First-principles data

Task: estimate the r2SCAN+rVV10 result for wurtzite Al0.67Sc0.33N(0001) grown on W(110) and capped with Al(111), under short-circuit conditions (8 cation planes thick, ordered alloy with zigzag chains of the rarer cation, bcc W and fcc Al strained to fit the film, abrupt single-domain model, polarized toward the top interface, planes counted from the interface that the polarization points away from) (remark: not checked against measurements).
Answer: average cation Bader charge in cation layer 1 2.18 e, average cation Bader charge in cation layer 2 2.22 e, average cation Bader charge in cation layer 3 2.23 e, average cation Bader charge in cation layer 4 2.23 e, average cation Bader charge in cation layer 5 2.23 e and average cation Bader charge in cation layer 6 2.22 e

Task: estimate the PBEsol ΔSCF on HSE06 geometries result for an O atom (bonded to 3 Zn at 1.90 to 2.04 Å and 1 Sn at 2.09 Å; bonded to the added Sn; 6.2 Å into the amorphous InGaZn4O7 from the other interface) at Sn on Zn's site with added H (charge +3; 6.2 Å into the amorphous InGaZn4O7 from the interface) in a stack of amorphous Al2O3/amorphous InGaZn4O7 heterostructure (remark: atoms' shifts narrowly missed their lab check; one small model of the interface; includes a wider rearrangement of the stack).
Answer: O 1s BE shift (reference: mean peak position inside the amorphous InGaZn4O7, defect absent) 1.27 eV, initial-state component of the O 1s binding-energy shift, referenced to the average peak position inside the pristine a-InGaZn4O7 1.16 eV and final-state contribution to the O 1s core-level shift relative to the mean line inside defect-free amorphous InGaZn4O7 0.11 eV

Q: What does RPBE on r2SCAN geometries give for lanthanum on the tungsten site (La_{W}) in WN (tungsten mononitride) in Pm-3m (chemical-potential range limited by precipitation of the pure elements or by vacancies forming spontaneously, without other compounds as competing phases) (remark: not checked against measurements)?
A: The heat of solution of bulk lanthanum at the W-rich limit is 3.85 eV and the heat of solution of bulk lanthanum at the N-rich limit is 3.38 eV.

Task: estimate the r2SCAN+rVV10 result for the removal of one surface atom as SiF4(g) on α-cristobalite SiO2(101) in reconstructed form, with surface NH2, after adsorption of 3.7 HF per nm² (1.63 nm² supercell) (remark: not checked against measurements; an upper bound; the surface is metastable, as it has a lower form).
Answer: E_rem, lowest value among the sites found, any ligands sourced from the surface 9.62 eV

Task: estimate the PBEsol on rescaled r2SCAN geometries result for Cl at a vacancy trap site in V (vanadium metal) in Im-3m (relative to the vacancy-free host, Cl adjacent to 10 V, HCl as Cl source and H2 as by-product) (remark: not checked against measurements; run without spin, though r2SCAN would give the crystal moments).
Answer: heat of solution without zero-point correction 1.69 eV and energy of solution corrected for zero-point vibrations using r2SCAN frequencies 1.67 eV

Q: What does r2SCAN+rVV10 give for the reaction Si-N + HCl → Si-Cl + H-N of one molecule with one Si-N bond in a-SiCN:H (21 at.% H, Si46N32C26H28) (at one 1.79 Å bond picked for a low product, with the attacked Si bonded to 1 H and 3 N, and the leaving N to 3 Si at angles of 89° and 120° to the bond, before the molecule comes) (remark: the glass is a bond-switching model)?
A: The net Bader charge of the silicon atom under attack is 2.97 e and the net atomic charge of the leaving N from Bader analysis is -2.31 e.

Q: What does DFT (r2SCAN) give for an O atom (bonded to 2 In, 1 Ga and 1 Zn; 3.46 Å from the defect) at an O vacancy (charge +2; the missing O was bonded to 1 In, 1 Ga and 2 Zn; nearest metals Zn at 1.9 Å, Ga at 2.0 Å, Zn at 2.4 Å, In at 2.5 Å and Ga at 3.2 Å) in a-InGaZnO4 (remark: such values missed their lab check; a learned potential made the glass)?
A: The ¹⁷O quadrupole coupling C_Q (eQV_zz/h) is -1.43 MHz and the EFG asymmetry parameter η is 0.20.

Task: estimate the RPBE//r2SCAN+rVV10 result for the etch step (*Si)3CH + H(g) → (*Si)2CH2 + *Si• (H• breaking the C-Si back bond, from the C side) on 4H-SiC(000-1), with one H on each top C atom (0.98 nm² cell) (remark: r2SCAN+rVV10 missed its lab check on barriers; a lower path may exist; on the hexagonally stacked one of this polytype's two terraces; semilocal DFT tends to lower or remove radicals' barriers).
Answer: ΔE‡ relative to the adsorbed reactants 0.99 eV, E(TS) − E(separated reactants) 1.07 eV, activation energy of the reverse reaction 0.66 eV and overall forward barrier (maximum energy rise between any two states in reaction order) 1.07 eV

Q: What does binary-encounter-Bethe (BEB) theory on G0W0 levels//ωB97X-D3(BJ) give for gaseous MoMeCl5 (name: pentachloro(methyl)molybdenum) (remark: not checked against measurements)?
A: The electron-impact ionisation rate coefficient for Maxwellian electrons at kT = 2 eV is 5.7e-16 m³/s, the electron-impact ionisation rate coefficient for Maxwellian electrons at kT = 3 eV is 5.2e-15 m³/s, the electron-impact ionisation rate coefficient for Maxwellian electrons at kT = 5 eV is 3.6e-14 m³/s and the electron-impact ionisation rate coefficient for Maxwellian electrons at kT = 10 eV is 1.9e-13 m³/s.

Q: What does PBEsol ΔSCF on r2SCAN geometries give for an indium–oxygen defect pair (In_{Ga}–O_{i}) in monoclinic gallia (charge -2, on the O site with 3 Ga at 1.84 to 1.94 Å and the Ga site with 6 O at 1.94 to 2.07 Å, atom: O with 2 Ga at 1.93 to 1.95 Å, 1 In at 2.16 Å and 2 O at 2.40 to 2.46 Å, part of the defect) (remark: such values missed their lab check)?
A: The O 1s core-level binding energy shift relative to the average over O sites in the perfect crystal is -2.31 eV.

Task: estimate the RPBE//rev-vdW-DF2 result for the reaction Ru(C6H6)(chd)* → Ru(chd)* + C6H6* on Al-terminated RuAl(100) precovered with 22.3 Ru per nm² (1.61 nm² cell, chd: 1,3-cyclohexadiene) (remark: the surface itself rearranges; an adsorbate's ring lies on the surface, and has nearly left its metal; it may split as it lands; the saddle has no imaginary mode on a rigid slab; the program warned about an electronic state; the search may have missed a lower arrangement of the layer; an earlier saddle may be higher).
Answer: transition-state energy relative to the adsorbed reactant 0.07 eV

Task: estimate the LAK ΔSCF on r2SCAN geometries result for an O atom (neighbours Zn at 1.88 Å (which has 3 O), Zn at 1.90 Å (4 O), Zn at 1.92 Å (4 O); 3.35 Å from the defect) at an O vacancy (charge 0; the missing O was bonded to 4 Zn; nearest metals Zn at 1.6 Å, Zn at 1.7 Å, Zn at 1.8 Å, Zn at 2.0 Å and Zn at 3.4 Å) in amorphous ternary oxide containing indium and zinc in a mole ratio of 1 to 5 (remark: not checked against measurements; a learned potential made the glass).
Answer: EB(O 1s) − ⟨EB(O 1s, defect-free film)⟩ -0.54 eV

Q: What does LAK on r2SCAN geometries give for an O atom (bonded to 3 In and 1 Zn; 2.94 Å from the defect) at an O vacancy (charge +2; the missing O was bonded to 2 In, 1 Ga and 1 Zn; nearest metals In at 2.0 Å, Zn at 2.0 Å, In at 2.4 Å, Ga at 2.6 Å and Ga at 3.6 Å) in amorphous In-Ga-Zn oxide (In:Ga:Zn = 2:3:1) (remark: such values missed their lab check; a learned potential made the glass)?
A: The ¹⁷O quadrupole coupling C_Q (eQV_zz/h) is -3.79 MHz.

Task: estimate the r2SCAN ΔSCF on r2SCAN+rVV10 geometries result for a C atom (bonded to 3 H and C; one of 3 alike) of intact adsorbed dicobalt hexacarbonyl tert-butylacetylene on bare Ge(100) p(2×2) surface with tilted dimers (surface coverage 0.78 nm⁻²) (remark: its lab check passed, but had no case like this; partly dissociated, with a bond stretched by over 18%).
Answer: C 1s binding energy (referenced to the vacuum level of the adsorbate-free surface, calibrated to one measured line) 288.84 eV

Task: estimate the rev-vdW-DF2 result for Ga in place of one Ru atom 0.3 Å below the Ru(10-11) surface.
Answer: Ga height above the topmost atoms of the clean surface -0.03 Å, off-center displacement of Ga 0.27 Å, d_min(Ga–Ru) 2.64 Å, Bader charge on Ga 0.28 e and maximum atomic displacement d_max in the host 0.07 Å

Task: estimate the r2SCAN with half a core hole result for an O atom (neighbours Ga at 1.89 Å (which has 4 O), In at 2.11 Å (5 O), In at 2.21 Å (6 O), In at 2.41 Å (6 O)) in amorphous ternary oxide containing indium and gallium in a mole ratio of 2 to 1 (no defects, quench #3, broadening = 1 eV, energy calibrated to expt. ZnO peak) (remark: not checked against measurements; a learned potential made the glass).
Answer: O K-edge XANES peak height (absolute cross section, peak 1 of 3) 1.14 Mb, σ_peak (O K-edge, 2nd of 3 peaks) 1.05 Mb and O K-edge absorption cross section at the 3rd of 3 peaks 1.07 Mb